r2SCAN meta-GGA predicts that Ca3 La1 Zn8 in No. 160 has a reflectance (450 nm) of 66 %, a reflectance (550 nm) of 68 %, a reflectance (633 nm) of 76 % and a reflectance (650 nm) of 77 %.